Simulation summary

[r2SCAN] InGaZnO4 in the amorphous phase, O atom (bonded to 2 Ga and 1 Zn; 3.66 Å from the defect) at interstitial H (charge -1; as a hydroxyl; nearest metals Zn at 2.3 Å, In at 2.4 Å, Zn at 2.4 Å, Zn at 2.5 Å and Zn at 2.8 Å) (remark: not checked against measurements; a learned potential made the glass; it may ionize in a larger cell; metals trap two of the electrons, and in HSE06 such forms are almost never as stable as charge +1; includes a lasting rearrangement of the glass; without the cell's charged background, about 0.2 eV higher per unit of positive charge; with the core hole its sign may differ): O 1s binding energy shift without final-state effects, relative to the O average in the defect-free film = 0.46 eV, initial-state O 1s core-level shift (CLS) from the same atom's binding energy in the pristine structure = 0.15 eV
[PBEsol ΔSCF on r²SCAN+rVV10 geometries] bare (0001)-oriented ruthenium surface, C atom (bonded to 3 H and C) of intact adsorbed SiMe3(OEt), surface coverage 0.99 nm⁻² (remark: its lab check passed, but had no case like this; at best metastable, as a reacted form is lower): C 1s BE (vs. EF, one-point calibration to experiment) = 284.62 eV
[r²SCAN+rVV10] one Sb adatom on free-standing monolayer h-BN carrying a single Stone-Wales defect, transition-state structure for through-plane migration across the sheet (remark: the atom heals the defect): out-of-plane position relative to the sheet center plane = -0.11 angstrom, q_Bader(Sb) = 1.28 e, μ_Sb (Hirshfeld) = 0.44 Bohr magnetons, total spin moment M_tot = 1 Bohr magnetons, closest Sb–N distance = 1.94 angstrom, closest Sb–B distance = 2.31 angstrom
[r²SCAN on r²SCAN+rVV10 geometries] a free-standing (110) film of 8 cation layers cut from polar orthorhombic (Pca21) HfO2, polar axis c, with 3 HCl taken up on each face per 36 Å² cell (remark: not checked against measurements; some molecules are loosely bound and turn easily; sensitive to the arrangement of H): vacuum-level difference ΔE_vac between the two sides (absolute value) = 0.18 eV
[r²SCAN+SOC] MgPd5P (space group P4/mmm), r2SCAN structure: G/A (ballistic) across (001) = 0.449 ×10¹⁵ S/m², G/A (ballistic) across (100) = 0.334 ×10¹⁵ S/m², G/A (ballistic) across (110) = 0.357 ×10¹⁵ S/m², G/A (ballistic) across (101) = 0.402 ×10¹⁵ S/m², G/A (ballistic) across (111) = 0.398 ×10¹⁵ S/m²
[B3LYP-D4/C-PCM] third intermediate in the aqueous cleavage of the Si-N bond of Si(NH2)2(OH)-NHSiH3 (a cluster model of silicon nitride) by water, 3 further explicit waters, in pure water, associative path; at this point: adduct: distance between the central Si and the leaving N = 1.991 angstrom
[HSE06 on r²SCAN+rVV10 geometries] antipolar orthorhombic (Pbca) HfO2 with Nb on 6.25% of the cation sites and N on 3.12% of the anion sites, stress-free, one quasi-random Hf30Nb2O62N2 cell (remark: not checked against measurements): theoretical Eg (counting any defect levels) = 4.3 eV
[HSE06 on r²SCAN geometries] amorphous In-Ga-Zn oxide (In:Ga:Zn = 3:1:1), O atom (bonded to 1 In, 2 Ga and 1 Zn; to 2 Ga and 1 Zn without the defect; 3.06 Å from the defect) at an O vacancy (charge 0; the missing O was bonded to 2 In and 1 Ga; nearest metals Ga at 1.6 Å, In at 1.9 Å, In at 2.6 Å, In at 3.5 Å and In at 3.7 Å) (remark: such values missed their lab check; a learned potential made the glass; it may ionize in a larger cell; the sign means little, as η is near 1): ¹⁷O C_Q = 3.11 MHz
[r²SCAN+rVV10] PH3/MgO(100), clean surface, non-dissociative adsorption, θ = 0.71 nm⁻²: net atoms-in-molecules (Bader) charge on the adsorbate = -0.03 e, change in vacuum level on adsorption = -0.18 eV
[rev-vdW-DF2] bilayer of α-In2Se3-type Ga2Se3 (fourfold side down) in AbBcA BaAcB stacking, stacking sequence read from the bottom up, capital letters denote anions (remark: not checked against measurements; rough, as the gap is nearly or fully closed): potential step (top vacuum minus bottom vacuum) = -1955.0 mV, interlayer shear mode frequency in the rigid-layer approximation = 12.5 cm⁻¹, wavenumber of the rigid-layer breathing mode = 22.8 cm⁻¹
[scalar-relativistic r²SCAN] two-atom system of uncharged Br and Pt in free space, lowest electronic state found, unrestricted calculation: ⟨S²⟩ value at R = 0.35 Å = 0.75, ⟨S²⟩ value at R = 0.4 Å = 0.75, ⟨S²⟩ value at R = 0.45 Å = 0.76, ⟨S²⟩ value at R = 0.5 Å = 0.76, ⟨S²⟩ value at R = 0.6 Å = 0.75, ⟨S²⟩ value at R = 0.7 Å = 0.75
[r²SCAN+rVV10] dehydrated a-SiO2 (1.4 free OH nm⁻², strained and exposed Si), reaction BuSH → SBu* + H* (by S-H scission, opening one of the surface's Si-O bonds; BuSH = butanethiol), 1.45 nm² periodic slab model (remark: one patch of a glass that a learned potential made; the slab has a lower form): Bader charge of the reacting O atom at the transition state = -1.54 e, Bader charge of the reacting Si atom at the transition state = 3.24 e, Bader charge of the reacting S atom at the transition state = -0.52 e, Bader charge of the reacting H atom at the transition state = 0.35 e
[PBEsol on HSE06 geometries] 4H-carborundum, B interstitial, 4H polytype, charge 0, spin 1/2, about Cs symmetry, nucleus: C with 4 Si at 1.88 to 1.91 Å, 2.99 Å from the atom with the most spin (remark: this charge is never the stable one): ¹³C Fermi contact term a = 13.2 MHz, ¹³C anisotropic hyperfine parameter b (A∥ = a + 2b) = 0.74 MHz, atomic spin population (Voronoi partitioning) = 0.009 electrons
[r²SCAN on HSE06 geometries] corundum (aluminium oxide), complex of the H interstitial and substitutional F on the O site, charge +1, spin 1/2, about C1 symmetry, nucleus: O with 4 Al at 1.86 to 1.98 Å and 1 H at 2.05 Å, 2.05 Å from the atom with the most spin (remark: this charge is never the stable one): e²qQ/h for ¹⁷O = 2.14 MHz, atomic spin population (Voronoi partitioning) = 0.042 electrons
[PBE0-D3(BJ)] gas-phase reaction Fe(triaz)2 → Fe(triaz) + triaz, triaz: 1,3-diisopropyltriazenido: R(Fe-N_LG) in the reactant, LG = leaving group = 2.031 angstrom, summed Wiberg-Mayer bond order to the departing ligand = 0.74, QTAIM charge of the leaving ligand in the reactant = -0.65 e, De to unrelaxed fragments = 446 kJ/mol
[ωB97X-D3(BJ)] gaseous TiF(OH)3⁻, doublet, anion of: fluorotrihydroxotitanium: net Hirshfeld charge on the Ti atom = 0.41 e, net Hirshfeld charge on the F atom = -0.37 e, lowest Hirshfeld charge on a single hydroxo ligand = -0.35 e, max q_Hirshfeld(OH ligand) = -0.34 e, Hirshfeld spin population on the Ti atom = 0.90, Hirshfeld spin population on the F atom = 0.01
[r2SCAN] amorphous In-Ga-Zn-O (In:Ga:Zn = 1:1:2), O atom (bonded to 1 Ga and 2 Zn; 2.83 Å from the defect) at an O vacancy holding one H (charge +1; as H on metal; the missing O was bonded to 2 In and 2 Zn; nearest metals Zn at 1.9 Å, In at 2.1 Å, In at 2.5 Å, Zn at 3.0 Å and Ga at 3.4 Å) (remark: not checked against measurements; a learned potential made the glass; without the cell's charged background, about 0.2 eV higher per unit of positive charge; with the core hole its sign may differ): O 1s binding energy shift without final-state effects, relative to the O average in the defect-free film = -0.48 eV, initial-state O 1s core-level shift (CLS) from the same atom's binding energy in the pristine structure = 0.10 eV
[r2SCAN] Cl substituting for Si at the (114)[1-10] symmetric tilt grain boundary in C11b MoSi2, one solute atom per 0.81 nm² (remark: not checked against measurements): lowest segregation energy, referenced to a substitutional site in bulk MoSi2 (negative values favour segregation) = -2.07 eV
[r²SCAN+rVV10] o-HfO2 (Pca2₁, polar) with 3.12% of O sites vacant and uncompensated, (111)-oriented film, +2% biaxial strain, Hf32O62 supercell: ECN of Hf = 6.5, mean bond length around Hf = 2.138 angstrom, ECN of O = 3.4, mean bond length around O = 2.138 angstrom
[PBE0-D3(BJ)//ωB97X-D3(BJ)] the gas-phase silylation MoH2Cp2 + SiH4 → MoH2(SiH3)Cp + CpH (remark: not checked against measurements): reaction enthalpy ΔHr (298 K) = 246.8 kJ/mol
[PBE0-D3(BJ)] the gas-phase reaction RhCp(cod) → Rh(cod) + Cp, cod: 1,5-cyclooctadiene: smallest Rh-C interatomic distance to the leaving ligand in the reactant = 2.209 angstrom, r_max(Rh–C), leaving ligand, reactant = 2.283 angstrom, summed Wiberg-Mayer bond order to the departing ligand = 1.06, QTAIM charge of the leaving ligand in the reactant = -0.27 e, De to unrelaxed fragments = 424 kJ/mol
[r2SCAN] amorphous In-Ga-Zn-O (In:Ga:Zn = 4:1:1), O atom (bonded to 3 In; 3.26 Å from the defect) at an O vacancy holding one H (charge +1; as H on metal; the missing O was bonded to 3 In and 1 Zn; nearest metals In at 2.0 Å, In at 2.2 Å, Zn at 2.3 Å, In at 2.4 Å and Zn at 3.2 Å) (remark: such values missed their lab check; a learned potential made the glass): ¹⁷O C_Q = 6.19 MHz, quadrupolar asymmetry = 0.58
[PBE0-D3(BJ)/SMD//B3LYP-D4 with 12 explicit outer waters] formation of [Zn(NO2)(H2O)4]⁺ from [Zn(H2O)6]²⁺ and NO2⁻ with release of 2 H2O in aqueous solution, ligand, in any protonation state: nitrite (remark: the same calculation in ωB97M-V/SMD missed its lab check; the method's mean absolute error on like measurements is 2.2 log units): log K for binding at 25 °C = 4.7
[harmonic transition-state theory on RPBE//rev-vdW-DF2] the reaction CH3C(O)NC* → CH3* + CNCO* on Co(0001): log10 of the rate constant of the forward reaction in s⁻¹ at 200 °C = -11.4, log10 of the rate constant of the forward reaction in s⁻¹ at 300 °C = -7.3, log10 of the rate constant of the forward reaction in s⁻¹ at 400 °C = -4.3, common logarithm of the rate constant of the back reaction in s⁻¹ per site, at 300 °C and unit coverages = -3.1
[ωB97M-V//ωB97X-D3(BJ)] the gas-phase dissociation allyl → C2H3 + CH2, parent molecule: allyl radical (remark: not checked against measurements): ΔE_diss(0 K) = 5.34 eV
[a collision-limit estimate on CCSD(T)//PBE0-D3(BJ)] gas-phase reaction SnMe3(CH2SiMe3) → SnMe3 + CH2SiMe3 (remark: not checked against measurements): log10 of an upper bound on the high-pressure rate constant in s⁻¹ at 200 °C = -13.0, log10 of an upper bound on the high-pressure rate constant in s⁻¹ at 300 °C = -7.2, log10 of an upper bound on the high-pressure rate constant in s⁻¹ at 400 °C = -3.2
[PBE0-D3(BJ)/SMD//B3LYP-D4] reaction Si(CH3)3(OSi(OH)3) + NH3 → Si(CH3)3(NH2) + Si(OH)4 in aqueous solution, 1 mol dm⁻³ in pure water, undissociated forms, no explicit solvent (remark: checked against only a few measurements): ΔG_rxn at 25 °C = 55.5 kJ/mol
[r2SCAN] amorphous In-Zn oxide (In:Zn = 1:5), O atom (bonded to 4 Zn; 2.83 Å from the defect) at an O vacancy holding one H (charge +1; as H on metal; the missing O was bonded to 1 In and 3 Zn; nearest metals Zn at 1.9 Å, Zn at 2.0 Å, In at 2.4 Å, Zn at 2.8 Å and Zn at 3.1 Å) (remark: such values missed their lab check; a learned potential made the glass): ¹⁷O C_Q = 2.12 MHz, quadrupolar asymmetry = 0.66
[r²SCAN + defect scattering theory] Rh (metallic rhodium) (space group Fm-3m), substitutional P dopant: residual resistivity increase per at.% of defects, dilute limit = 3.74 μΩ cm per at.%
[rev-vdW-DF2//r²SCAN+rVV10] bare m-ZrO2(-111) with adsorbed SiF4, coverage 0.75 per nm², reacted: split into SiF3 (on O and Zr) and F (on Zr), 1 Si-F bond opened (remark: not checked against measurements; other products may be lower): reactive adsorption energy from the gas (negative if exothermic) = -1.96 eV
[r²SCAN+rVV10] amorphous silicon oxycarbide with 9% C and no H (modelled as Si42C10O64), one Ne atom, at one cell's bottleneck, in a ring of 14 Si, 1 C and 13 O atoms, centred 2.97 Å from the nearest atom of the undisturbed glass, closest contact Ne to O 2.97 Å (remark: not checked against measurements; the glass is a bond-switching model; the top is approximate, as no saddle converged): permeation barrier (highest point on the lowest-barrier path through the glass, relative to the free gas) = -0.08 eV, activation energy for diffusion, from the most stable site to the top of the easiest path through the glass = 0.06 eV, zero-point energy correction to the permeation barrier = 0.01 eV
[ωB97M-V//r²SCAN+rVV10] adsorbed N atom on the bare (110) surface of GaAs, coverage of 0.74 nm⁻² (remark: the same calculation in r2SCAN+rVV10 missed its lab check; a bond of the surface opens): adsorption energy (negative if bound) = -3.18 eV, adsorption energy relative to ½ N2 = 1.82 eV